First-principles data

* the reaction CH3Cl* → CH3* + Cl* on Mo(110): r2SCAN+rVV10//rev-vdW-DF2 (remark: the same calculation in rev-vdW-DF2 missed its lab check) activation energy (Ea) relative to the adsorbed reactant state 0.16 eV, apparent activation energy relative to the gas-phase reactant -0.65 eV
* reaction Ru(CH2CHCHCH2)(PhEt)* → Ru(cyclo[C(CH2CH2)CHCHCHCHCH])(CH2CHCHCH2)* + H* on Ru(10-15), PhEt: ethylbenzene: rev-vdW-DF2 (remark: this method missed its lab check; DFT didn't follow the whole path; further bonds break past the saddle) activation energy (Ea) relative to the adsorbed reactant state 0.72 eV, apparent activation energy relative to the gas-phase reactant -3.79 eV
* the reaction CHC(O)O* → CC(O)O* + H* on Ir(211): RPBE//rev-vdW-DF2 (remark: the saddle has no imaginary mode on a rigid slab; the saddle is mainly another motion than the bond's breaking) activation energy (Ea) relative to the adsorbed reactant state 0.61 eV
* reaction Ir(CH3C(O)CHC(CH2)O)(acac)* → Ir(acac)* + CH3C(O)CHC(CH2)O* on Al/Ir-terminated IrAl(110), acac: acetylacetonate: r2SCAN+rVV10//rev-vdW-DF2 (remark: the same calculation in rev-vdW-DF2 missed its lab check; the barrier may be far too high, as the path may not begin at the reactant's lowest pose; DFT didn't follow the whole path) activation energy (Ea) relative to the adsorbed reactant state 1.70 eV
* CHNH2* → CHNH* + H* on Rh(111): r2SCAN+rVV10//rev-vdW-DF2 (remark: the same calculation in rev-vdW-DF2 missed its lab check; the slab's lower magnetic state isn't used) activation energy (Ea) relative to the adsorbed reactant state 1.07 eV
* CH2CH* fragmentation step giving CH2* + CH* on an W(110) slab: rev-vdW-DF2 (remark: this method missed its lab check) activation energy (Ea) relative to the adsorbed reactant state 0.86 eV
* N,N'-dimethylacetamidinate (Me-amd) dissociation Al(Me-amd)Cl2* → AlCl2* + Me-amd* on Al/Rh-terminated RhAl(110), Me-amd: N,N'-dimethylacetamidinate: RPBE//rev-vdW-DF2 activation energy (Ea) relative to the adsorbed reactant state 0.04 eV, apparent activation energy relative to the gas-phase reactant 0.13 eV
* the reaction Mo(C6H6)2* → Mo(cyclo[CCHCHCHCHCH])(C6H6)* + H* on Si-terminated Mo3Si(110): r2SCAN+rVV10//rev-vdW-DF2 (remark: the same calculation in rev-vdW-DF2 missed its lab check; the barrier may be too low, as DFT didn't follow the whole path) activation energy (Ea) relative to the adsorbed reactant state 0.68 eV, apparent activation energy relative to the gas-phase reactant -0.43 eV
* splitting of chemisorbed SiFN(CH3)2 into adsorbed SiN(CH3)2 and a fluorine adatom on Si-terminated C54-type TiSi2(111): r2SCAN+rVV10//rev-vdW-DF2 (remark: the same calculation in rev-vdW-DF2 missed its lab check) activation energy (Ea) relative to the adsorbed reactant state 0.89 eV
* reaction cyclo[CCHCHCHCH]* → cyclo[CCCHCHCH]* + H* on Al-terminated Al3Ta(110): RPBE//rev-vdW-DF2 activation energy (Ea) relative to the adsorbed reactant state 1.43 eV
* reaction Al(N(CH3)2)2(iPr-amd)* → Al(N(CH3)2)(iPr-amd)* + N(CH3)2* on Al/Co-terminated CoAl(110), iPr-amd: N,N'-diisopropylacetamidinate: optB88-vdW//rev-vdW-DF2 (remark: the same calculation in rev-vdW-DF2 missed its lab check) activation energy (Ea) relative to the adsorbed reactant state 0.57 eV, apparent activation energy relative to the gas-phase reactant -1.57 eV
* the reaction Cu(CF3C(O)CC(CF3)O)* → Cu* + CF3C(O)CC(CF3)O* on Cu(111): rev-vdW-DF2 (remark: this method missed its lab check) activation energy (Ea) relative to the adsorbed reactant state 0.18 eV
* elementary step MoO2Br* → MoO2* + Br* on β-Mo2N(001) (Mo/N termination): rev-vdW-DF2 (remark: this method missed its lab check; the barrier may be too low, as DFT didn't follow the whole path) activation energy (Ea) relative to the adsorbed reactant state 0.58 eV
* the reaction CHCHCHCCH* → CHCHCCH* + CH* on Si-terminated hexagonal MoSi2(10-11): optB88-vdW//rev-vdW-DF2 (remark: the same calculation in rev-vdW-DF2 missed its lab check) activation energy (Ea) relative to the adsorbed reactant state 1.34 eV
* SiO dissociation step on Ni/Si-terminated NiSi(111) (SiO(a) → O(a) + Si(a)): rev-vdW-DF2 (remark: this method missed its lab check) activation energy (Ea) relative to the adsorbed reactant state 1.08 eV, apparent activation energy relative to the gas-phase reactant -2.04 eV
* RuCl(CO)* dissociation to RuCl* + CO* on RuAl(100)-Al: rev-vdW-DF2 (remark: this method missed its lab check) activation energy (Ea) relative to the adsorbed reactant state 1.60 eV
* reaction (MeCp)* → cyclo[C(CH2)CHCHCHCH]* + H* on Al/Sc-terminated Al3Sc(111): optB88-vdW//rev-vdW-DF2 (remark: the same calculation in rev-vdW-DF2 missed its lab check) activation energy (Ea) relative to the adsorbed reactant state 1.35 eV
* dissociation of adsorbed SiCHCH2 into CH2CH* and Si* on Al-terminated θ-CuAl2(001): rev-vdW-DF2 (remark: this method missed its lab check; the surface itself rearranges) activation energy (Ea) relative to the adsorbed reactant state 0.58 eV
* bond-breaking step that turns adsorbed CH3CH(CH3)O into adsorbed CH3C(CH3)O plus hydrogen adatom on N/Ti-terminated TiN(100): rev-vdW-DF2 (remark: this method missed its lab check) activation energy (Ea) relative to the adsorbed reactant state 1.33 eV
* CH3CHC* → CH2CHC* + H* on Co(0001): r2SCAN+rVV10//rev-vdW-DF2 (remark: the same calculation in rev-vdW-DF2 missed its lab check) activation energy (Ea) relative to the adsorbed reactant state 0.99 eV
* CHOH* fragmentation step giving CH* + OH* on an Pt(111) slab: RPBE//rev-vdW-DF2 activation energy (Ea) relative to the adsorbed reactant state 1.22 eV
* the reaction CO2* → CO* + O* on Si-terminated MnP-type RhSi(011) (axes b < a < c): RPBE//rev-vdW-DF2 activation energy (Ea) relative to the adsorbed reactant state 0.61 eV, apparent activation energy relative to the gas-phase reactant 0.53 eV
* CH3NH* dissociation to CH3* + NH* on CoSi2(111)-Si: optB88-vdW//rev-vdW-DF2 (remark: the same calculation in rev-vdW-DF2 missed its lab check) activation energy (Ea) relative to the adsorbed reactant state 2.38 eV
* dissociation of adsorbed Ni(CH3C(O)CHC(CH2)O) into Ni* and CH3C(O)CHC(CH2)O* on Ni(111): r2SCAN+rVV10//rev-vdW-DF2 (remark: the same calculation in rev-vdW-DF2 missed its lab check) activation energy (Ea) relative to the adsorbed reactant state 0.94 eV